Computed values

formula	symmetry	case	functional	result
Al4InNSb4	No. 82	at 1 gigapascals	PET-OMat-S (machine-learned potential)	C44 35.83 GPa; Poisson's ratio (Voigt–Reuss–Hill average) 0.305; polycrystalline longitudinal sound velocity 4.628 km/s; speed of sound (shear waves, polycrystal) 2.453 km/s; Θ_D (elastic) 279.4 K
TiP	No. 225	-	GAM	C44 49.49 GPa; Poisson's ratio (Voigt–Reuss–Hill average) 0.251; polycrystalline longitudinal sound velocity 7.242 km/s; speed of sound (shear waves, polycrystal) 4.174 km/s; Θ_D (elastic) 564.0 K
Hf3WTi2	No. 123	-	MACE-MPA-0 (machine-learned potential)	C44 33.35 GPa; Poisson's ratio (Voigt–Reuss–Hill average) 0.386; polycrystalline longitudinal sound velocity 3.426 km/s; speed of sound (shear waves, polycrystal) 1.477 km/s; Θ_D (elastic) 183.9 K
Ag4Mo	No. 87	-	MACE-MPA-0 (machine-learned potential)	C44 53.92 GPa; Poisson's ratio (Voigt–Reuss–Hill average) 0.340; polycrystalline longitudinal sound velocity 3.851 km/s; speed of sound (shear waves, polycrystal) 1.898 km/s; Θ_D (elastic) 244.6 K
InHg2Y2	No. 127	-	PET-OMAD-S (machine-learned potential)	C44 48.31 GPa; Poisson's ratio (Voigt–Reuss–Hill average) 0.315; polycrystalline longitudinal sound velocity 3.351 km/s; speed of sound (shear waves, polycrystal) 1.740 km/s; Θ_D (elastic) 199.3 K
Al2Co4OsCr	No. 166	-	PET-OMat-S (machine-learned potential)	C44 71.93 GPa; Poisson's ratio (Voigt–Reuss–Hill average) 0.334; polycrystalline longitudinal sound velocity 5.918 km/s; speed of sound (shear waves, polycrystal) 2.958 km/s; Θ_D (elastic) 429.8 K
Cu7V	No. 225	-	DFT-HSE06	C44 73.11 GPa; largest on-site spin moment 2.452 μB; Poisson's ratio (Voigt–Reuss–Hill average) 0.333; polycrystalline longitudinal sound velocity 4.678 km/s; speed of sound (shear waves, polycrystal) 2.343 km/s; Θ_D (elastic) 336.2 K
Pt3CuGe6	R-3m	-	PET-OMat-S (machine-learned potential)	C44 21.11 GPa; Poisson's ratio (Voigt–Reuss–Hill average) 0.388; polycrystalline longitudinal sound velocity 3.839 km/s; speed of sound (shear waves, polycrystal) 1.642 km/s; Θ_D (elastic) 210.5 K
Ni9Co2Fe	No. 123	-	SevenNet-0 (machine-learned potential)	C44 94.92 GPa; Poisson's ratio (Voigt–Reuss–Hill average) 0.347; polycrystalline longitudinal sound velocity 5.580 km/s; speed of sound (shear waves, polycrystal) 2.702 km/s; Θ_D (elastic) 407.2 K
MgCa4Se5	No. 166	-	MACE-MPA-0 (machine-learned potential)	C44 36.08 GPa; Poisson's ratio (Voigt–Reuss–Hill average) 0.240; polycrystalline longitudinal sound velocity 5.017 km/s; speed of sound (shear waves, polycrystal) 2.934 km/s; Θ_D (elastic) 329.4 K
CuNb8	No. 139	-	GFN1-xTB (tight binding)	C44 42.25 GPa; Poisson's ratio (Voigt–Reuss–Hill average) 0.371; polycrystalline longitudinal sound velocity 3.949 km/s; speed of sound (shear waves, polycrystal) 1.790 km/s; Θ_D (elastic) 227.4 K
ZnSnPb2Se4	No. 123	-	PET-MAD-S 1.6 (machine-learned potential)	C44 13.56 GPa; Poisson's ratio (Voigt–Reuss–Hill average) 0.288; polycrystalline longitudinal sound velocity 3.348 km/s; speed of sound (shear waves, polycrystal) 1.826 km/s; Θ_D (elastic) 202.5 K
In2CuNaSe4	No. 121	-	MACE-MPA-0 (machine-learned potential)	C44 16.62 GPa; Poisson's ratio (Voigt–Reuss–Hill average) 0.362; polycrystalline longitudinal sound velocity 3.433 km/s; speed of sound (shear waves, polycrystal) 1.597 km/s; Θ_D (elastic) 175.9 K
Ru4ZrMg2Ge	No. 123	-	MACE-MPA-0 (machine-learned potential)	C44 56.72 GPa; Poisson's ratio (Voigt–Reuss–Hill average) 0.322; polycrystalline longitudinal sound velocity 5.421 km/s; speed of sound (shear waves, polycrystal) 2.778 km/s; Θ_D (elastic) 370.8 K
YGe3	No. 139	in the unit cell of YSi3	MACE-MPA-0 (machine-learned potential)	C44 60.28 GPa; Poisson's ratio (Voigt–Reuss–Hill average) 0.354; polycrystalline longitudinal sound velocity 5.703 km/s; speed of sound (shear waves, polycrystal) 2.710 km/s; Θ_D (elastic) 348.5 K
Pb2AgCa	No. 129	-	PET-MAD-S 1.6 (machine-learned potential)	C44 12.12 GPa; Poisson's ratio (Voigt–Reuss–Hill average) 0.349; polycrystalline longitudinal sound velocity 2.592 km/s; speed of sound (shear waves, polycrystal) 1.247 km/s; Θ_D (elastic) 139.6 K